Simulation summary

## hydroxylated α-Al2O3(0001), with 15.3 bridging OH per nm², band of the O-H stretch of hydrogen-bonded OH bonded to two Al (the lower in wavenumber of 2 such; one mode per cell) at the reacting site after the step O-H* + MoOCl4 → O-MoOCl3* + HCl, 1.4 nm² cell
r2SCAN+rVV10 results
remark: the product may have lower forms
mean length of the bonds involved in the stretch: 0.972 Å
Cartesian harmonic force constant k coupling the two atoms along their bond: 44.0 eV/Å²
hydrogen-bonding distance r(H···Cl): 2.29 Å

## amorphous InGaZnO4 with 6.9 OH per nm², band of the Ga-O stretch of O bonded to Ga and Ti (mixed with the Ti-O stretch of OH bonded to Ga and Ti; Ti-Cl stretch of Cl bonded to Ti; one mode per cell) at the reacting site after the step O-H* + TiCl4 → O-TiCl3* + HCl, 1.2 nm² cell
r2SCAN+rVV10 results
remark: one small patch, and a learned potential made the glass; the product may have lower forms
mean length of the bonds involved in the stretch: 1.882 Å
Cartesian harmonic force constant k coupling the two atoms along their bond: 8.7 eV/Å²
contrib. of named motion to band: 51 %

## alpha-cristobalite SiO2 (101) surface carrying 4.9 × 10¹⁴ single silanols/cm², band of the In-O stretch of O bonded to Hf and In (one mode per cell) at the reacting site after the step Hf-O-H* + InMe3 → Hf-O-InMe2* + CH4 (earlier: HfCl4 binds at O-H and loses Cl as HCl, then H2O replaces the grafted group's Cl with OH, releasing HCl (three times)), 1.6 nm² supercell
GGA-PBEsol results
remark: the product may have lower forms
mean length of the bonds involved in the stretch: 2.163 Å

## clean Mo(110) surface, band of the C-O stretch of O bonded to C and two Mo (the highest in wavenumber of 3 such; one mode per cell) at the reacting site after the step Ru(dmbd)(CO)3 → Ru(dmbd)(CO)2* + CO* (dmbd = 2,3-dimethylbutadiene), 1.1 nm² supercell
GGA-PBEsol results
remark: the product may have lower forms
mean length of the bonds involved in the stretch: 1.288 Å

## OH-covered monoclinic HfO2(-111) (2.3 terminal OH nm⁻², 2.3 bridging OH nm⁻²), band of the O-H stretch of hydrogen-bonded OH bonded to two Hf (the highest in wavenumber of 3 such; one mode per cell) at the reacting site after the step O-H* + TaCl5 → O-TaCl4* + HCl, 1.3 nm² supercell
rev-vdW-DF2 results
remark: the product may have lower forms
mean length of the bonds involved in the stretch: 0.991 Å

## Si(100)-(2×1), with one H on each dimer atom, band of the Mo-Si stretch of Si bonded to Mo and three Si (mixed with the motion of the slab's own bonds; one mode per cell) at the reacting site after the step Si-H* + Mo(NtBu)2(NMe2)2 → Si-Mo(NtBu)2(NMe2)* + HNMe2, 1.2 nm² cell
r2SCAN+rVV10 results
remark: the product may have lower forms
mean length of the bonds involved in the stretch: 2.615 Å
Cartesian harmonic force constant k coupling the two atoms along their bond: 6.7 eV/Å²
contrib. of named motion to band: 23 %

## clean Ru(0001) surface, band of the C-H stretch of CH3 bonded to Si (the higher in wavenumber of 2 such; one mode per cell) at the reacting site after the step SiMe3* → SiMe2* + Me* (earlier: SiMe3(NMe2) dissociates at its bond to NMe2), 1.0 nm² supercell
r2SCAN+rVV10 results
remark: the product may have lower forms
mean length of the bonds involved in the stretch: 1.095 Å
Cartesian harmonic force constant k coupling the two atoms along their bond: 29.9 eV/Å²

## β-Si3N4(0001) surface terminated with 6.0 NH2 and 6.0 NH per nm², band of the Hf-N stretch of NH bonded to Hf and N (mixed with the rock of NH2 bonded to Hf and Si; one mode per cell) at the reacting site after the step N-HfCl3* + N2H4 → N-HfCl2(NHNH2)* + HCl (earlier: HfCl4 binds at N-H and loses Cl as HCl), 1.5 nm² supercell
GGA-PBEsol results
remark: the product may have lower forms
mean length of the bonds involved in the stretch: 2.143 Å